Simulation summary

| compound | symmetry | system | theory | result |
|---|---|---|---|---|
| monoclinic cadmium zinc sulfide CdZn2S3 | Cc, no. 9 | pressure: 4 GPa | LDA | atomic volume 19.6 Å³ per atom |
| zinc-blende magnesium sulphide | - | - | GGA-PBEsol | calculated VBM–CBM gap 3.33 eV |